DFT results

Compound, Space group, System, Functional, Remark, Result
"initially bare Si(100), with buckled dimers (p(2×2)), after adsorbing 3.4 Cl per nm²", -, "reaction HCl(g) → Cl(surface) + 1/2 H2(g), 1.18 nm² cell", HSE06//r²SCAN+rVV10, r2SCAN+rVV10 missed its lab check on metals, average ΔE of reaction over the coverage range from zero to the present coverage -1.68 eV
antiparallel bilayer SnS2 with eclipsed interfacial anions (AbC CbA stacking), -, "in-plane lattice strained +4% along both axes, site letters run upward, cations lowercase and anions uppercase", rev-vdW-DF2, not checked against measurements; sensitive to the choice of valence shells, total energy relative to the AbC AcB stacking 104.44 meV per unit cell; vdW gap d_vdW (atomic plane to atomic plane) 3.732 Å
graphite(0001), -, "one impact of a neutral 14 eV Ar atom, incident at 60° from the normal, on a line that passes 1.74 Å from C at the top and 1.03 Å from C at the top, slab at 0 K, at the moment of the greatest force on the projectile", DFT (r2SCAN), "not checked against measurements; one trajectory, not a mean", system potential energy measured from that of the unperturbed target and the free projectile 2.52 eV
reaction 7/2 NiSi(s) + SiH3N(CH3)2(g) → 7/4 Ni2Si(s) + 1/4 Si3N4(s) + 2 SiC(s) + 9/2 H2(g), -, -, RPBE//rev-vdW-DF2, not checked against measurements, electronic energy of reaction -0.45 eV; Gibbs free energy change at 200 °C for gaseous reactants and products each at 1 bar -2.72 eV; Gibbs free energy change at 300 °C for gaseous reactants and products each at 1 bar -3.05 eV; Gibbs free energy change at 400 °C for gaseous reactants and products each at 1 bar -3.38 eV
indium gallium zinc oxide (ZnInGaO4), No. 160, Ag replacing In, DD-RSH-CAM, less sure for a partly filled d or f shell; the host's gap may be too wide, (−/0) level relative to the valence band maximum 2.63 eV; (−/0) level's depth below the conduction band minimum 1.84 eV; (2−/−) level relative to the valence band maximum 3.58 eV; (2−/−) level's depth below the conduction band minimum 0.88 eV
bare RuAl (110) substrate, -, "S atom (bonded to H and C, and to 2 Ru of the surface) of intact adsorbed BuSH, areal coverage of 1.00 per square nanometer", RPBE ΔSCF on r²SCAN+rVV10 geometries, "not checked against measurements; at best metastable, as a reacted form is lower", "core-level S 2p3/2 binding-energy shift (relative to S bonded to H and C in gaseous BuSH, after adding the adsorbate-free surface's work function) -0.34 eV"
alpha-quartz SiO2, P3221, "N on O's site next to N on O's site, charge -1, spin 1/2, about C1 symmetry, nucleus: O with 2 Si at 1.60 to 1.64 Å, 5.05 Å from the atom with the most spin", DD-PBE0 on HSE06 geometries, "HSE06, which gave the structure, may spread the hole too far", isotropic ¹⁷O hyperfine constant A_iso -3.69 MHz; ¹⁷O dipolar hyperfine coupling T (A∥ = a_iso + 2T) -0.75 MHz; ¹⁷O quadrupole coupling constant -5.39 MHz; Voronoi spin population of the atom 0.004 electrons
SiMe3(NMe2) adsorbed on bare α-Al2O3(0001), -, "molecular adsorption, coverage 0.73 nm⁻²", RPA@PBEsol//r²SCAN+rVV10, not checked against measurements, binding energy to the surface (negative if bound) -2.08 eV
gas-phase dissociative ionization e⁻ + InMe3(thf) → InMe2(thf) + CH3⁺ + 2 e⁻, -, thf: tetrahydrofuran, B2GP-PLYP-D3(BJ)//ωB97X-D3(BJ), not checked against measurements, thermochemical threshold at 0 K 12.56 eV
bare TiN(100), -, "reaction Ru(EtCp)2 → C14H17Ru* + H* (by C-H scission, on the surface's metal atoms; Ru(EtCp)2 = bis(ethylcyclopentadienyl)ruthenium) at a full inhibitor layer of ethanol (bound by EtOH → C2H5O* + ½ H2; 6.7 per nm²), 1.78 nm² cell, gas at 10 Pa", transition-state theory on r²SCAN+rVV10, not checked against measurements; no saddle was found; the products lie above the transition state; with estimated vibrations, log10 of the probability of reaction per gas-surface collision at 250 °C -20.8
an interstitial H2 molecule in amorphous Ga2O3, -, mean over sites beside voids, HSE06 + transition-state theory with r²SCAN prefactors, a learned potential made the glass; not checked against measurements, "log10 of the lowest-barrier hop rate per second for H2 migration, charge 0, at 100 °C -7.5; log10 of the lowest-barrier hop rate per second for H2 migration, charge 0, at 250 °C -2.0; log10 of the lowest-barrier hop rate per second for H2 migration, charge 0, at 400 °C 1.1"
gas-phase dissociative electron attachment e⁻ + VMe → V + CH3⁻, -, -, PBE0-D3(BJ)//ωB97X-D3(BJ), not checked against measurements; a ground state's spin is unsure, thermochemical threshold at 0 K 2.71 eV
cubic yttrium oxide, No. 206, "Si replacing Y, charge -1, C1 symmetry, local vibrational mode: the 3rd highest of 3", DFT (r2SCAN), "its lab check passed, but had no case like this", mode frequency (harmonic) 706 cm^-1; harmonic wavenumber for ²⁸Si → ³⁰Si isotopic substitution at the Si atom of the defect 701 cm^-1
the hcp Ru(0001) / 4 atomic planes of hcp Ti(0001) / hcp Ru(0001) junction, -, "listed from the bottom up, matched at 16:13:16 surface cells, strained by up to 1.5%, each crystal's close-packed rows turned from the last one's by 14° then 14°", RPBE, the same calculation in r2SCAN missed its lab check; an idealized interface, work of adhesion between the Ti and the upper Ru 4.34 J/m2
Si dangling bond (Si₂O back-bonds) near the interface of SiO2 with Si0.75Ge0.25(001) strained to the Si lattice, -, "0.7 Å into the Si0.75Ge0.25 from interface 2, total charge 0, reaction: Si-H + HF → Si-F + H2", DFT (r2SCAN), one path at one site in one model; an end point may not be fully relaxed; the products have a lower arrangement; only H's modes are counted; not checked against measurements, "ZPE(TS) − ZPE(initial state), H isotope -0.117 eV; ZPE(TS) − ZPE(initial state), D isotope -0.083 eV; ΔZPE of the reverse barrier with hydrogen -0.039 eV; ΔZPE of the reverse barrier with deuterium -0.028 eV; zero-point vibrational energy (ZPVE) correction to the energy of reaction, with H -0.078 eV; ΔZPE of reaction for D -0.055 eV"
Al_Zr–V_O pair at the 180° domain wall lying in the (100) plane of the polar o-phase (Pca2₁) of ZrO2, -, "X2^- mode keeps its sign across the DW, polar layers unshifted, q = +1, pair at (0, 0, 0) and (0.25, -0.25, 0.25) in the nonpolar reference cell, O_3c site, 1 pair/51 Å² of DW", r²SCAN+rVV10, "not checked against measurements; the defect partly reverses its neighbours; the wall slides freely from some places; the fixed cell favours places midway through a step; uncorrected for its images' field, which can attract the wall", "defect binding energy at the domain wall, where positive values favor binding 0.222 eV"